Calculated properties

According to DFT-r2SCAN, ThRuH3 [Cmcm] has a plasma energy of 3.51 eV, a square root of the mean-square Fermi velocity of 6.25 ×10⁵ m/s, a product of resistivity and mean free path of 26.3 ×10⁻¹⁶ Ω m², a minimum plasma frequency of 0.74 eV, a plasma frequency along the direction where it is highest of 5.93 eV and a figure of merit ρλ along the optimal transport axis of 9.30 ×10⁻¹⁶ Ω m².